- Sr2Bi2O5 in Pnma: RPBE (remark: it relaxed far from the starting structure) V/N 26 A^3/atom